Calculated properties

Q: What does HSE06 give for Ca at the Al position in α-aluminum oxide in R$\bar{3}$c (charge +1, spin 1, about C1 symmetry, nucleus: Al with 6 O at 1.80 to 2.05 Å, 2.0 Å from the atom with the most spin, mean of 2 alike) (remark: the isotropic part lacks core polarization)?
A: The isotropic ²⁷Al hyperfine coupling a is -7.49 MHz and the axial ²⁷Al hyperfine coupling b (A∥ = a + 2b) is -0.31 MHz.

Q: What does r²SCAN give for ruthenium metal in Fm$\bar{3}$m (compressed along the [111] axis, cell otherwise free to relax)?
A: The lowest phonon frequency (over a small supercell's wavevectors without the translations, negative if imaginary, at 4% compressive strain) is 1.91 THz.

Task: estimate the rev-vdW-DF2 result for Ni_6/β-Si$_{3}$N$_{4}$(10$\bar{1}$0) with surface NH$_{2}$ and NH densities of 4.5 and 4.5 nm⁻², respectively (adsorbed without reacting with the surface) (remark: the same calculation in r2SCAN+rVV10 missed its lab check; an atom lies within the surface; the flat form isn't level).
Answer: energy of the heaped or upright form less the flat-lying form -0.55 eV

Q: What does LAK on r2SCAN geometries give for ZnSe (F-43m) with Sb on 6.25% of the Se sites (1.4×10²¹ cm⁻³) (periodic array of neutral dopants, at the undoped r2SCAN lattice, no spin-orbit coupling) (remark: not checked against measurements; its carriers are neither clearly free nor bound; the valence band edge is ill-defined)?
A: The calculated mean energy of the majority-spin Sb p level in the gap (above the valence band edge) is 0.15 eV, the calculated bottom of the majority-spin Sb p level in the gap (above the valence band edge) is -0.09 eV, the calculated top of the majority-spin Sb p level in the gap (above the valence band edge) is 0.44 eV, the filling of the majority-spin Sb p level in the gap is 97 % and the share on Sb of the majority-spin Sb p level in the gap is 39 %.

Task: estimate the binary-encounter-Bethe (BEB) theory on G0W0 levels//ωB97X-D3(BJ) result for gaseous InH3(C2H4) (name: (ethylene)trihydridoindium) (remark: not checked against measurements).
Answer: total electron-impact ionization cross section at 100 eV 10.9 Å², total electron-impact ionization cross section at 200 eV 8.68 Å², total electron-impact ionization cross section at 500 eV 5.20 Å² and total electron-impact ionization cross section at 1000 eV 3.20 Å²

Q: What does r2SCAN ΔSCF give for Be on B's site next to C on B's site in h-BN in P63/mmc (at the measured lattice, charge 0, atom: Be with 3 N at 1.53 to 1.59 Å, part of the defect) (remark: such values missed their lab check, which had only other elements)?
A: The core-level Be 1s binding-energy shift (relative to Be on B's site at charge -1) is 1.44 eV.

Q: What does optB88-vdW//rev-vdW-DF2 give for the reaction Ti(CH3)2Cp2* → Ti(CH2)(CH3)Cp2* + H* on Si-terminated C54-TiSi2(111) precovered with 17.6 Ti per nm² (surface cell area 1.82 nm²) (remark: the same calculation in rev-vdW-DF2 missed its lab check on clean surfaces' barriers; the program warned about an electronic state; it binds differently on the clean surface)?
A: The energy of the transition state less that on the clean surface, both relative to the gas is -2.33 eV.

Task: estimate the HSE06 ΔSCF on r2SCAN geometries result for an O atom (of a hydroxyl; neighbours Zn at 1.98 Å (which has 4 O), Zn at 2.10 Å (3 O), In at 2.44 Å (5 O); H at 0.976 Å; 0.98 Å from the defect) at two interstitial H from a split H2 (charge 0; as one H on metal and a hydroxyl; the metals nearest to either H are In at 1.7 Å, Zn at 2.4 Å, Zn at 2.4 Å, In at 2.8 Å and Zn at 3.4 Å) in InGaZnO$_{4}$ (amorphous, low density, 4.75 g/cm³) (remark: a learned potential made the glass; the structure isn't a minimum in HSE06).
Answer: core-level O 1s binding-energy shift (relative to its element's mean in the defect-free film) 1.76 eV

Task: estimate the DD-PBE0 on HSE06 geometries result for Ir at the Zn position in wurtzite zinc(II) oxide in P6$_{3}$mc (charge +1, spin 1, about Cs symmetry, nucleus: Zn with 4 O at 1.96 to 1.99 Å, 3.19 Å from the atom with the most spin, mean of 2 alike) (remark: the isotropic part lacks core polarization).
Answer: isotropic ⁶⁷Zn hyperfine coupling a -2.35 MHz and axial ⁶⁷Zn hyperfine coupling b (A∥ = a + 2b) -0.37 MHz

Q: What does r2SCAN+rVV10 give for the reaction N(g) → N(surface) on silicon (100) surface, initially bare with p(2×2) buckled dimers, with 13.5 × 10¹⁴ N atoms/cm² adsorbed (1.18 nm² surface cell) (remark: this method missed its lab check on metals; a rebuilt layer, which a real surface needn't reach)?
A: The mean reaction energy (from zero up to this coverage) is -6.50 eV.

Q: What does r2SCAN+rVV10 give for a top Ga atom (originally bonded to 3 O) carrying 2 dmae (the surface has 2 H on its O atoms; dmae = 2-dimethylaminoethoxide) on bare β-Ga2O3(010) (1.37 nm² cell) (remark: the surface is metastable, as it has a lower form)?
A: The Bader charge of the Ga atom is 1.97 e, the total Bader charge of the ligands is -1.11 e, the outward displacement of the Ga atom is 0.17 Å, the length of the Ga atom's shortest bond to the surface is 1.79 Å and the number of the Ga atom's remaining bonds to the surface is 2.

Q: What does HISS give for near-interface H interstitial in HfO$_{2}$/Ge(001) (7.0 Å into the Ge from interface 1, the upper (001) face of Ge against HfO2, bonded to 2 Ge at charge +1, bonded to 1 Ge at charge -1, Fermi level at the VBM of Ge, against H2 molecules) (remark: one site in one model; not checked against measurements)?
A: The formation energy (charge +1) is 1.13 eV, the formation energy (charge 0) is 1.83 eV and the formation energy (charge -1) is 2.28 eV.

Task: estimate the r2SCAN molecular dynamics result for the recoil ejection of HfBr from the surface of hydroxylated monoclinic HfO2(001), with 7.6 bridging OH per nm², then modified (OH replaced by Br: 5.7 per nm²) (kick along the outward normal to the group HfBr as a whole with ligands that it shared with its neighbours, which has 4 Hf-O, 1 Hf-Br and 1 Br-Hf bonds to the surface and whose Hf lies 2.67 Å below the highest atom, 1.06 nm² cell at 0 K) (remark: not checked against measurements).
Answer: outward kinetic energy left to the HfBr2O once it has escaped (estimated after a recoil of 16.35 eV) 1.48 eV and outward kinetic energy left to the HfBr2O once it has escaped (estimated after a recoil of 17.4 eV) 2.52 eV

Task: estimate the GGA-PBEsol result for a kink in the A-type step on the (111) surface of rhodium metal in Fm$\bar{3}$m (for the rhodium atom having 11 neighbors in a 3.20 Å radius, on the unreconstructed high-index (659) face with one kink every 9.3 Å and 8.8 Å wide terraces).
Answer: outward displacement from the bulk site (normal to the vicinal surface) 0.04 Å, mean change in its bond lengths from the bulk -0.3 % and centre of its occupied d states (relative to the Fermi level) -2.93 eV

Task: estimate the HSE06 result for an O atom (bonded to 1 Si at 1.61 Å and 2 Hf at 2.11 to 2.26 Å; 0.4 Å into the amorphous SiO2 from the SiO2/HfO2 interface nearest the channel's lower face) in a stack of Si$_{0.5}$Ge$_{0.5}$(001) channel strained to Si with HfO$_{2}$/SiO$_{2}$ as gate dielectric (remark: one small model of the interface; the alloy is an ordered stand-in).
Answer: intrinsic-atomic-orbital (IAO) charge of O (ground state) -0.85 e

Task: estimate the HSE06 result for Al at the Si position adjacent to Al at the Si position in sinoite (disilicon dinitride oxide) (lowest-energy configuration for each charge state) (remark: the supercell may bias an open shell's anisotropy; not checked against measurements).
Answer: change in formation energy at a hydrostatic volume change of -1.5% (charge +1, Fermi level at the valence band top) 136 meV, change in formation energy at -2% biaxial strain in the (001) plane (charge +1, Fermi level at the valence band top) 148 meV and change in formation energy at -1% strain under uniaxial stress along [100] (charge +1, Fermi level at the valence band top) 61 meV

Task: estimate the result of a mean-field microkinetic model on r2SCAN+rVV10//rev-vdW-DF2 (worse than guessing on published processes) for thermal ALD of Ir on Ir(211) from Ir(CH2CHCHCH2)Cp, then O3, then H2 (doses: 10 Pa for 2 s then 100 Pa for 10 s then 100 Pa for 10 s, with 5 s purges) (remark: this model missed its lab check; every site acts as a step edge in the model; the precursor already loosens a ligand as it lands; the model has no sink for the precursor's carbon, so any that stays limits growth; self-limited growth).
Answer: net Ir growth per cycle (300 °C) 3.8 atoms/nm² and net Ir growth per cycle (400 °C) 4.4 atoms/nm²

Task: estimate the PBEsol on HSE06 geometries result for S on O's site next to Sn on Si's site in α-quartz SiO2 in P3221 (charge -1, spin 1/2, about C1 symmetry, nucleus: O with 2 Si at 1.61 Å, 3.33 Å from the atom with the most spin).
Answer: isotropic ¹⁷O hyperfine coupling a -19.2 MHz, axial ¹⁷O hyperfine coupling b (A∥ = a + 2b) -1.55 MHz, quadrupole coupling eQVzz/h of ¹⁷O -5.16 MHz and net spin on the atom (in its Voronoi cell) 0.033 electrons

Task: estimate the LDA on r2SCAN+rVV10 geometries result for an M-phase (P21/c) ZrO$_{2}$ ($\bar{1}$11) film with 6 layers of metal ions and vacuum on both sides (with 2 H2O taken up on each face, doped with 1 Ge for Zr per 44 Å² cell, dopants in the second cation layer) (remark: not checked against measurements).
Answer: solution energy (taking up rutile GeO2 and giving off monoclinic ZrO2) 0.951 eV per Ge

Q: What does rev-vdW-DF2 give for an ordered monolayer of C6H6O (R-OH → RO* + H*, R = phenyl, H* on a surface anion) on pristine anatase TiO$_{2}$(101) (molecules packed at 2.58 per nm², 1 to a cell) (remark: this kind of calculation missed its lab check; such tilts were far too large)?
A: The tilt of the tails from the surface normal is 53 degrees.

Q: What does r2SCAN+rVV10 give for SiMe4 adsorbed on GaN(0001), with OH on three in four of the top Ga atoms and H2O on the rest (coverage 0.95 per nm², intact) (remark: the slab has an unscreened polarization field; the surface is metastable, as it has a lower form)?
A: The deformation energy of the surface is 0.02 eV, the deformation energy of the adsorbate is 0.01 eV, the interaction energy of the deformed adsorbate and surface is -0.41 eV and the nonlocal dispersion term of the adsorption energy is -0.27 eV.

Task: estimate the LC-ωPBE-D3(BJ)/SMD//B3LYP-D4 result for Si–N bond cleavage by F⁻ in the silicon nitride cluster model SiF$_{3}$-N(SiH$_{3}$)$_{2}$ in aqueous solution (no extra explicit waters, [etchant] = 1 mol/L, by an associative mechanism) (remark: this method missed its lab check; the change with temperature is unreliable; rough, as its top isn't a saddle; with so few waters the barrier may be far off; ωB97M-V's Si-N barriers are far below those from measured etch rates).
Answer: log10 of the Eyring rate per bond in s⁻¹ (80 °C, 1 mol/L of etchant) -13.3

Q: What does HSE06 (relaxed in HSE06) give for O vacancy in a-In$_{2}$O$_{3}$ (remark: a learned potential made the glass; not checked against measurements; the RPA puts such levels lower in energy; some of its traps are shallow in r2SCAN, and may ionise in a larger cell)?
A: The standard deviation over samples of the transition level (+2/0, between each charge's most stable site) is 0.14 eV.

Task: estimate the r²SCAN result for Nb on Ta's site in amorphous Ta4N (mean over sites) (remark: a learned potential made the glass).
Answer: Bader charge of Nb 0.47 e, Bader volume of Nb 16.3 Å³, magnetic moment of Nb 0 μB and distance from Nb to its nearest atom 2.16 Å